PET-OMAD-S+D3(BJ) (machine-learned potential) run on zinc-blende cadmium sulfide finished: bulk modulus K = 65 GPa [experiment: CdS (P63mc): bulk modulus 61.5 GPa]
GGA-PBEsol run on Sn2TiSi3O12 (P2) finished: mixing energy relative to TiSiO4 and SnSiO4 in the P2 structure = -4.157 meV/atom